Q: What does r²SCAN+rVV10 give for HfSe2 (hafnium diselenide) [P63/mmc, hexagonal]?
A: The lowest q = 0 optical phonon frequency ν_opt (minus sign if imaginary) is 16.85 cm⁻¹.

Task: estimate the CHGNet 0.3.0 (machine-learned potential) result for TaRuO4 [Cmmm, orthorhombic].
Answer: lowest q = 0 optical phonon frequency ν_opt (minus sign if imaginary) -89.09 cm⁻¹

Q: What does WC give for Nb3V3Sn2 [R32, rhombohedral]?
A: The lowest q = 0 optical phonon frequency ν_opt (minus sign if imaginary) is 92.74 cm⁻¹.

Task: estimate the MACE-MPA-0 (machine-learned potential) result for In2PAs [P-4m2, tetragonal].
Answer: lowest q = 0 optical phonon frequency ν_opt (minus sign if imaginary) 65.14 cm⁻¹

Task: estimate the PET-OMat-S (machine-learned potential) result for AlSb (aluminum antimonide) [Cmcm, orthorhombic] (+1.5% [010] uniaxial strain).
Answer: lowest q = 0 optical phonon frequency ν_opt (minus sign if imaginary) 45.57 cm⁻¹

Q: What does DFT (PBEsol) give for Ga5PAs3Sb [R3m]?
A: The lowest q = 0 optical phonon frequency ν_opt (minus sign if imaginary) is 37.66 cm⁻¹.

Q: What does PET-OMat-S (machine-learned potential) give for BaCoOSe [Cmcm, orthorhombic]?
A: The lowest q = 0 optical phonon frequency ν_opt (minus sign if imaginary) is -30.02 cm⁻¹.

Q: What does PET-OMat-S (machine-learned potential) give for CoNi3GeSi3 [Pm, monoclinic]?
A: The lowest q = 0 optical phonon frequency ν_opt (minus sign if imaginary) is 137.7 cm⁻¹.

Task: estimate the DFT (PBEsol) result for LiCa3MgB3N6 [R-3m, rhombohedral] (+3.6% (0001) biaxial strain).
Answer: lowest q = 0 optical phonon frequency ν_opt (minus sign if imaginary) 87.59 cm⁻¹, ε∞ (isotropic average) 4.534, zero-frequency electronic refractive index (directional average) 2.129 and optical birefringence (extraordinary minus ordinary) -0.034

Task: estimate the rev-vdW-DF2 result for W2SSeTe2 [P3m1, trigonal] (+3% (0001) biaxial strain, out-of-plane dimension fixed).
Answer: lowest q = 0 optical phonon frequency ν_opt (minus sign if imaginary) 20.14 cm⁻¹

Q: What does PET-OMat-S (machine-learned potential) give for CsCl-type iron rhodium (-3% (001) biaxial strain)?
A: The lowest q = 0 optical phonon frequency ν_opt (minus sign if imaginary) is 191.3 cm⁻¹.

Task: estimate the PET-OMat-S (machine-learned potential) result for Pb5SSe4 [R-3m, rhombohedral].
Answer: lowest q = 0 optical phonon frequency ν_opt (minus sign if imaginary) 24.80 cm⁻¹